First-principles data

1. hexagonal BaSrCd10 [P6/mmm, No. 191]: PET-OMAD-S (machine-learned potential) second-order elastic constant C44 24.67 GPa
2. orthorhombic CaSn [Cmcm, No. 63]: PBE (remark: doubtful) average Fermi velocity 3.866 10⁵ m/s
3. monoclinic Ga5SbP4As2 [Cm, No. 8]: PBEsol density ρ 4.691 g/cc, average nearest-neighbor distance 2.387 Å, cell parameter a 18.03 Å, lattice constant b 3.911 Å, unit cell dimension c 7.857 Å, cell angle beta (conventional cell) 108.1 deg
4. trigonal Pt3S2Se4 [P3m1, No. 156], under biaxial strain of +1.5% in the (0001) plane, other dimensions fixed: r2SCAN+D3(BJ)-ATM (remark: doubtful: it relaxed to a cell whose proportions differ from the given one's by over 8%) elastic strain energy 6.697 meV per atom, avg. in-plane stress (+ = tension) 3.339 GPa
5. baddeleyite (ZrO2), (010) plane strained biaxially by -0.8%: PBEsol elastic strain energy 1.145 meV per atom, avg. in-plane stress (+ = tension) -1.818 GPa
6. orthorhombic Sb2Se3 [Pnma, No. 62], (100) plane strained biaxially by +2%: PBE+D3(BJ) calculated minimum direct band gap 0.847 eV [experiment: unstrained Sb2Se3 (orthorhombic, Pnma): smallest direct gap 1.17 eV (298 K)]
7. monoclinic GeSi3C3Sn [Cm, No. 8], (100) plane strained biaxially by +1%: PBE+D3(BJ) calculated bandgap energy 0.00 eV
8. argutite (GeO2): GW (G0W0 from PBE) calculated bandgap energy 2.72 eV [experiment: optical gap 5.35 eV (rutile, direct-allowed transition)]
9. Ni7Al2Si2 [P-6m2]: vdW-DF density of states within about 0.4 eV of the Fermi energy 0.522 states/eV per atom
10. Pb3HfZr2S9 [Cmmm], on the lattice of Pb3HfTi2S9: PBEsol (remark: doubtful) hole eff. mass (directional harmonic avg.) 0.711 m_0
11. rhombohedral GeMo2SnTe6 [R3, No. 146], under biaxial strain of -1.5% in the (0001) plane, other dimensions fixed: rev-vdW-DF2 calculated bandgap energy 0.00 eV
12. In2GeSiO7 [Pm]: SevenNet-0 (machine-learned potential) lowest q = 0 optical phonon frequency ν_opt (minus sign if imaginary) -36.52 cm-1